Computed values

| Formula | Space group | Functional | Shear elastic modulus [GPa] | Modulus of elasticity in tension [GPa] |
|---|---|---|---|---|
| GdMo16O44 | R-3, no. 148 | r2SCAN | 31 | 75 |
| Zr4MoNi | F-43m, no. 216 | r2SCAN | 35 | 95 |
| YScS2 | R-3m, no. 166 | r²SCAN+rVV10 | 54 | 139 |
| zinc molybdenum oxide | P2/c, no. 13 | r²SCAN+U+rVV10 | 47 | 127 |
| Os2Pt | Cmcm, no. 63 | r2SCAN | 149 | 393 |
| Sr2Ir3O8 | R-3m, no. 166 | r2SCAN | 45 | 120 |
| Sm2V2O7 | Fd-3m | r²SCAN+U | 88 | 230 |
| Bi16Ge16IrTe47 | Cm, no. 8 | r²SCAN+rVV10 | 13 | 33 |